DFT results

Os in P63/mmc, free-standing 0.96 nm diameter [2-1-10] nanowire, 14 atoms per repeat, 300 K, current along the wire, by projection on atomic spheres
functional: DFT (r2SCAN)
remark: magnetic here, unlike the bulk, perhaps spuriously; functionals differ widely on its moments; another spin state competes
ballistic conductance fraction at undercoordinated sites: 80.0 %